Computed values

DFT (r2SCAN) run on Al3Cu7 in Cm finished: density of electronic states g(E) within roughly 0.2 eV on either side of the Fermi level = 0.214 states/eV per atom